DFT results

NbCo2B2 in P21/m / r2SCAN / CIELAB lightness 79 / redness (a*) 1 / b* (CIELAB color) 3 / chroma C* 3
AgCuF₄ in P2₁/c, no. 14 / r2SCAN / net magnetic moment μ 0.00 μB/atom